Relaxed structures from a DFT study of COOH adsorbed on Rh(111) precovered with 1.3 (Cp) per nm²

They can include metastable forms and reference structures, such as a clean host or a free molecule. Learned potentials proposed many of the starting structures, and made any amorphous part.

A slab (C11H11O2Rh100), relaxed in rev-vdW-DF2 with the first 50 atoms held:
124
Lattice="13.4753 0 0 -6.7377 11.67 0 0 0 22.5" pbc="T T F"
Rh 0 1.556 6
Rh 2.695 1.556 6
Rh 5.39 1.556 6
Rh 8.085 1.556 6
Rh 10.78 1.556 6
Rh -1.347 3.89 6
Rh 1.348 3.89 6
Rh 4.043 3.89 6
Rh 6.738 3.89 6
Rh 9.433 3.89 6
Rh -2.695 6.224 6
Rh 0 6.224 6
Rh 2.695 6.224 6
Rh 5.39 6.224 6
Rh 8.085 6.224 6
Rh -4.043 8.558 6
Rh -1.347 8.558 6
Rh 1.348 8.558 6
Rh 4.043 8.558 6
Rh 6.738 8.558 6
Rh -5.39 10.892 6
Rh -2.695 10.892 6
Rh 0 10.892 6
Rh 2.695 10.892 6
Rh 5.39 10.892 6
Rh 1.348 0.778 8.2
Rh 4.043 0.778 8.2
Rh 6.738 0.778 8.2
Rh 9.433 0.778 8.2
Rh 12.128 0.778 8.2
Rh 0 3.112 8.2
Rh 2.695 3.112 8.2
Rh 5.39 3.112 8.2
Rh 8.085 3.112 8.2
Rh 10.78 3.112 8.2
Rh -1.347 5.446 8.2
Rh 1.348 5.446 8.2
Rh 4.043 5.446 8.2
Rh 6.738 5.446 8.2
Rh 9.433 5.446 8.2
Rh -2.695 7.78 8.2
Rh 0 7.78 8.2
Rh 2.695 7.78 8.2
Rh 5.39 7.78 8.2
Rh 8.085 7.78 8.2
Rh -4.043 10.114 8.2
Rh -1.347 10.114 8.2
Rh 1.348 10.114 8.2
Rh 4.043 10.114 8.2
Rh 6.738 10.114 8.2
Rh 6.742 2.337 10.35
Rh -1.351 2.345 10.373
Rh 1.341 2.329 10.353
Rh 4.041 2.333 10.351
Rh 9.438 2.349 10.375
Rh -2.692 4.67 10.379
Rh -0.015 4.668 10.375
Rh 2.693 4.674 10.353
Rh 5.396 4.681 10.361
Rh 8.103 4.666 10.379
Rh -4.033 6.997 10.367
Rh -1.355 7.001 10.38
Rh 1.339 7.008 10.37
Rh 4.044 7.018 10.373
Rh 6.745 7.013 10.383
Rh -2.692 9.325 10.366
Rh -0.001 9.333 10.359
Rh 2.693 9.318 10.406
Rh 5.392 9.332 10.375
Rh 8.078 9.322 10.388
Rh -4.05 11.657 10.36
Rh -1.347 11.664 10.351
Rh 1.358 11.667 10.359
Rh 4.051 11.669 10.367
Rh 6.73 11.662 10.368
Rh 10.777 1.53 12.507
Rh 0.021 1.552 12.518
Rh 2.702 1.556 12.524
Rh 5.382 1.558 12.522
Rh 8.062 1.552 12.52
Rh 1.369 3.872 12.521
Rh 4.041 3.882 12.525
Rh 6.722 3.874 12.521
Rh 0.028 6.204 12.501
Rh 2.694 6.196 12.518
Rh 5.385 6.184 12.511
Rh 8.075 6.227 12.511
Rh -4.021 8.559 12.532
Rh -5.358 10.911 12.519
Rh -2.694 10.906 12.524
Rh -0.002 10.936 12.514
Rh 2.67 10.914 12.512
Rh -2.7 6.235 12.615
Rh 1.343 8.546 12.588
Rh 5.391 10.91 12.607
Rh -1.325 3.879 12.691
Rh 9.414 3.877 12.7
Rh 4.036 8.547 12.681
Rh -1.331 8.58 12.656
Rh 6.759 8.559 12.706
C -0.577 8.723 14.462
C 5.352 10.329 14.642
C -1.942 3.392 14.724
C 10.055 3.384 14.728
C -1.506 4.761 14.7
C 9.609 4.75 14.708
C -2.692 5.644 14.652
C 4.633 8.069 14.726
C 6.111 8.081 14.737
O 0.658 8.601 14.666
C 4.179 9.431 14.692
C 6.54 9.452 14.709
H -1.352 2.566 15.124
H 9.476 2.552 15.128
H -0.54 5.103 15.075
H 8.64 5.079 15.089
H 4.051 7.235 15.119
H 6.695 7.257 15.148
H 3.199 9.752 15.051
H 7.502 9.803 15.086
H -2.69 6.579 15.22
H -2.253 9.097 15.2
H 5.341 11.275 15.194
O -1.347 8.94 15.547

A slab (C11H11O2Rh100), relaxed in rev-vdW-DF2 with the first 50 atoms held:
124
Lattice="13.4753 0 0 -6.7377 11.67 0 0 0 22.5" pbc="T T F"
Rh 0 1.556 6
Rh 2.695 1.556 6
Rh 5.39 1.556 6
Rh 8.085 1.556 6
Rh 10.78 1.556 6
Rh -1.347 3.89 6
Rh 1.348 3.89 6
Rh 4.043 3.89 6
Rh 6.738 3.89 6
Rh 9.433 3.89 6
Rh -2.695 6.224 6
Rh 0 6.224 6
Rh 2.695 6.224 6
Rh 5.39 6.224 6
Rh 8.085 6.224 6
Rh -4.043 8.558 6
Rh -1.347 8.558 6
Rh 1.348 8.558 6
Rh 4.043 8.558 6
Rh 6.738 8.558 6
Rh -5.39 10.892 6
Rh -2.695 10.892 6
Rh 0 10.892 6
Rh 2.695 10.892 6
Rh 5.39 10.892 6
Rh 1.348 0.778 8.2
Rh 4.043 0.778 8.2
Rh 6.738 0.778 8.2
Rh 9.433 0.778 8.2
Rh 12.128 0.778 8.2
Rh 0 3.112 8.2
Rh 2.695 3.112 8.2
Rh 5.39 3.112 8.2
Rh 8.085 3.112 8.2
Rh 10.78 3.112 8.2
Rh -1.347 5.446 8.2
Rh 1.348 5.446 8.2
Rh 4.043 5.446 8.2
Rh 6.738 5.446 8.2
Rh 9.433 5.446 8.2
Rh -2.695 7.78 8.2
Rh 0 7.78 8.2
Rh 2.695 7.78 8.2
Rh 5.39 7.78 8.2
Rh 8.085 7.78 8.2
Rh -4.043 10.114 8.2
Rh -1.347 10.114 8.2
Rh 1.348 10.114 8.2
Rh 4.043 10.114 8.2
Rh 6.738 10.114 8.2
Rh 6.734 2.333 10.349
Rh 0.011 0.001 10.362
Rh 2.702 0.004 10.37
Rh 10.78 0.003 10.357
Rh -1.348 2.34 10.353
Rh 1.349 2.35 10.379
Rh 4.037 2.346 10.372
Rh 9.432 2.342 10.364
Rh -2.697 4.679 10.368
Rh 0.01 4.663 10.38
Rh 2.695 4.668 10.374
Rh 5.38 4.662 10.376
Rh 8.088 4.666 10.356
Rh -4.048 7.01 10.395
Rh -1.348 7.009 10.379
Rh 1.351 6.995 10.364
Rh 4.039 6.993 10.365
Rh 6.751 6.987 10.392
Rh -5.374 9.326 10.375
Rh -2.694 9.332 10.373
Rh -0.014 9.324 10.379
Rh 2.692 9.332 10.354
Rh 5.397 9.329 10.361
Rh -1.357 11.665 10.366
Rh 1.341 11.667 10.359
Rh -0.026 1.546 12.525
Rh 2.688 1.534 12.508
Rh 8.087 1.544 12.523
Rh 5.407 1.553 12.516
Rh 10.775 1.556 12.53
Rh -1.356 3.869 12.529
Rh 6.721 3.857 12.506
Rh -2.675 6.206 12.503
Rh -0.01 6.231 12.509
Rh 5.402 6.245 12.512
Rh 1.367 8.564 12.52
Rh 4.042 8.574 12.527
Rh 6.719 8.566 12.526
Rh -5.426 10.906 12.516
Rh 0.035 10.91 12.515
Rh 2.703 10.895 12.526
Rh 5.381 10.895 12.53
Rh 9.426 3.89 12.649
Rh 2.698 6.247 12.604
Rh 8.063 6.211 12.601
Rh -2.689 10.916 12.592
Rh 1.327 3.883 12.703
Rh 4.056 3.888 12.688
Rh -4.056 8.568 12.696
Rh -1.326 8.565 12.694
C 8.974 4.449 14.466
C 2.706 5.675 14.641
C -2.655 10.393 14.634
C 1.974 3.417 14.734
C 3.452 3.423 14.727
C 1.529 4.783 14.704
C 3.889 4.791 14.695
O 8.321 5.507 14.669
C -1.957 8.128 14.736
C -3.434 8.155 14.74
C -3.848 9.528 14.699
C -1.489 9.486 14.692
H 1.395 2.586 15.14
H 4.043 2.599 15.13
H 0.561 5.116 15.083
H 4.859 5.133 15.062
H -4.035 7.34 15.144
H -1.391 7.291 15.147
H -0.514 9.811 15.06
H -4.814 9.885 15.061
H 9.808 2.959 15.233
H 2.707 6.625 15.186
H -2.634 11.346 15.174
O 9.329 3.752 15.559

A slab (C11H11O2Rh100), relaxed in rev-vdW-DF2 with the first 50 atoms held:
124
Lattice="13.4753 0 0 -6.7377 11.67 0 0 0 22.5" pbc="T T F"
Rh 0 1.556 6
Rh 2.695 1.556 6
Rh 5.39 1.556 6
Rh 8.085 1.556 6
Rh 10.78 1.556 6
Rh -1.347 3.89 6
Rh 1.348 3.89 6
Rh 4.043 3.89 6
Rh 6.738 3.89 6
Rh 9.433 3.89 6
Rh -2.695 6.224 6
Rh 0 6.224 6
Rh 2.695 6.224 6
Rh 5.39 6.224 6
Rh 8.085 6.224 6
Rh -4.043 8.558 6
Rh -1.347 8.558 6
Rh 1.348 8.558 6
Rh 4.043 8.558 6
Rh 6.738 8.558 6
Rh -5.39 10.892 6
Rh -2.695 10.892 6
Rh 0 10.892 6
Rh 2.695 10.892 6
Rh 5.39 10.892 6
Rh 1.348 0.778 8.2
Rh 4.043 0.778 8.2
Rh 6.738 0.778 8.2
Rh 9.433 0.778 8.2
Rh 12.128 0.778 8.2
Rh 0 3.112 8.2
Rh 2.695 3.112 8.2
Rh 5.39 3.112 8.2
Rh 8.085 3.112 8.2
Rh 10.78 3.112 8.2
Rh -1.347 5.446 8.2
Rh 1.348 5.446 8.2
Rh 4.043 5.446 8.2
Rh 6.738 5.446 8.2
Rh 9.433 5.446 8.2
Rh -2.695 7.78 8.2
Rh 0 7.78 8.2
Rh 2.695 7.78 8.2
Rh 5.39 7.78 8.2
Rh 8.085 7.78 8.2
Rh -4.043 10.114 8.2
Rh -1.347 10.114 8.2
Rh 1.348 10.114 8.2
Rh 4.043 10.114 8.2
Rh 6.738 10.114 8.2
Rh 0.012 0.001 10.361
Rh 2.705 0.005 10.37
Rh -1.347 2.337 10.352
Rh 1.352 2.349 10.379
Rh 4.043 2.348 10.375
Rh 6.736 2.333 10.351
Rh 9.429 2.335 10.352
Rh -2.699 4.68 10.367
Rh 0.011 4.662 10.379
Rh 2.699 4.666 10.377
Rh 5.387 4.661 10.382
Rh 8.086 4.66 10.361
Rh -1.348 7.008 10.376
Rh 1.351 6.992 10.363
Rh 4.04 6.989 10.365
Rh 6.745 6.99 10.376
Rh 9.425 7.01 10.396
Rh -5.374 9.328 10.373
Rh -2.695 9.333 10.374
Rh -0.016 9.322 10.379
Rh 2.691 9.328 10.353
Rh 5.395 9.329 10.357
Rh -1.356 11.666 10.37
Rh 1.338 11.659 10.351
Rh 4.042 11.668 10.356
Rh -0.025 1.547 12.523
Rh 2.691 1.532 12.51
Rh 8.09 1.514 12.505
Rh 5.411 1.555 12.523
Rh 10.775 1.553 12.527
Rh -1.371 3.866 12.525
Rh -2.685 6.2 12.506
Rh -0.012 6.226 12.507
Rh 5.399 6.252 12.507
Rh 1.365 8.56 12.519
Rh 4.041 8.575 12.526
Rh 6.715 8.573 12.521
Rh -5.423 10.909 12.514
Rh 0.032 10.902 12.515
Rh 2.704 10.888 12.524
Rh 5.381 10.896 12.528
Rh 6.754 3.86 12.613
Rh 9.433 3.873 12.627
Rh 2.695 6.245 12.601
Rh 8.069 6.249 12.568
Rh -2.688 10.916 12.606
Rh 1.33 3.881 12.705
Rh 4.064 3.887 12.68
Rh -4.056 8.572 12.693
Rh -1.328 8.559 12.694
C 8.113 4.269 14.227
O 8.053 5.512 14.55
C 2.7 5.676 14.639
C -2.673 10.351 14.643
C 1.997 3.41 14.736
C 3.474 3.434 14.728
C 1.534 4.77 14.707
C 3.894 4.807 14.69
C -3.439 8.105 14.733
C -1.963 8.088 14.732
C -1.502 9.448 14.7
C -3.862 9.477 14.703
H 8.176 2.512 14.925
H 1.427 2.572 15.141
H 4.077 2.619 15.132
H 0.564 5.09 15.091
H 4.863 5.159 15.052
H -4.037 7.277 15.119
H -1.393 7.25 15.134
H -4.829 9.826 15.069
H -0.53 9.776 15.073
H 2.691 6.627 15.183
H -2.659 11.298 15.193
O 8.099 3.423 15.292

A slab (C11H11O2Rh100), relaxed in rev-vdW-DF2 with the first 50 atoms held:
124
Lattice="13.4753 0 0 -6.7377 11.67 0 0 0 22.5" pbc="T T F"
Rh 0 1.556 6
Rh 2.695 1.556 6
Rh 5.39 1.556 6
Rh 8.085 1.556 6
Rh 10.78 1.556 6
Rh -1.347 3.89 6
Rh 1.348 3.89 6
Rh 4.043 3.89 6
Rh 6.738 3.89 6
Rh 9.433 3.89 6
Rh -2.695 6.224 6
Rh 0 6.224 6
Rh 2.695 6.224 6
Rh 5.39 6.224 6
Rh 8.085 6.224 6
Rh -4.043 8.558 6
Rh -1.347 8.558 6
Rh 1.348 8.558 6
Rh 4.043 8.558 6
Rh 6.738 8.558 6
Rh -5.39 10.892 6
Rh -2.695 10.892 6
Rh 0 10.892 6
Rh 2.695 10.892 6
Rh 5.39 10.892 6
Rh 1.348 0.778 8.2
Rh 4.043 0.778 8.2
Rh 6.738 0.778 8.2
Rh 9.433 0.778 8.2
Rh 12.128 0.778 8.2
Rh 0 3.112 8.2
Rh 2.695 3.112 8.2
Rh 5.39 3.112 8.2
Rh 8.085 3.112 8.2
Rh 10.78 3.112 8.2
Rh -1.347 5.446 8.2
Rh 1.348 5.446 8.2
Rh 4.043 5.446 8.2
Rh 6.738 5.446 8.2
Rh 9.433 5.446 8.2
Rh -2.695 7.78 8.2
Rh 0 7.78 8.2
Rh 2.695 7.78 8.2
Rh 5.39 7.78 8.2
Rh 8.085 7.78 8.2
Rh -4.043 10.114 8.2
Rh -1.347 10.114 8.2
Rh 1.348 10.114 8.2
Rh 4.043 10.114 8.2
Rh 6.738 10.114 8.2
Rh 5.393 0.001 10.358
Rh 8.088 0.002 10.358
Rh 13.474 -0.001 10.375
Rh -1.337 2.329 10.368
Rh 1.338 2.336 10.37
Rh 4.034 2.333 10.356
Rh 6.737 2.342 10.368
Rh 9.439 2.332 10.362
Rh -2.692 4.666 10.358
Rh 0.001 4.679 10.375
Rh 2.693 4.677 10.368
Rh 5.388 4.667 10.354
Rh 8.078 4.667 10.36
Rh -4.043 7.002 10.354
Rh -1.328 6.995 10.375
Rh 1.351 7.003 10.372
Rh 4.05 6.996 10.402
Rh 6.726 7.007 10.376
Rh -5.395 9.35 10.371
Rh -2.686 9.335 10.358
Rh 0.018 9.327 10.375
Rh 2.689 9.33 10.376
Rh 5.382 9.344 10.377
Rh -4.057 11.663 10.373
Rh 4.056 11.659 10.378
Rh 5.391 1.55 12.53
Rh 2.725 1.564 12.514
Rh 8.077 1.572 12.531
Rh 10.749 1.575 12.518
Rh -1.369 3.89 12.525
Rh 1.337 3.866 12.513
Rh 4.019 3.867 12.509
Rh 9.432 3.89 12.529
Rh -2.709 6.216 12.521
Rh 8.117 6.242 12.512
Rh 6.746 8.539 12.509
Rh -4.024 8.554 12.515
Rh -1.371 8.575 12.508
Rh 4.049 8.581 12.511
Rh -2.681 10.889 12.521
Rh -0.001 10.915 12.525
Rh 2.674 10.913 12.526
Rh -0.004 1.573 12.609
Rh 2.696 6.215 12.583
Rh 5.394 6.223 12.594
Rh 6.728 3.903 12.653
Rh -0.015 6.214 12.698
Rh 1.346 8.579 12.696
Rh -5.37 10.889 12.689
Rh 5.371 10.897 12.7
C 6.343 4.541 14.468
C 0.007 0.99 14.644
C 2.252 6.491 14.633
C 1.188 0.102 14.699
C 12.302 0.101 14.704
O 5.718 5.617 14.659
C 0.895 5.912 14.698
C -0.072 6.974 14.738
C 2.068 7.955 14.694
C 0.664 8.255 14.737
C -5.99 10.405 14.727
C 6.008 10.404 14.729
H 2.157 0.441 15.07
H 11.336 0.441 15.08
H 0.709 4.901 15.064
H -1.079 6.88 15.149
H 2.847 8.626 15.062
H 0.238 9.172 15.147
H -5.406 9.573 15.122
H 5.433 9.57 15.133
H 0.008 1.936 15.196
H 7.185 3.063 15.246
H 3.089 6.015 15.156
O 6.718 3.866 15.567
